Simulation summary

HfMoCN (Pm, monoclinic), +1.5% biaxial strain parallel to (001); LAK; computed band gap 0.0 eV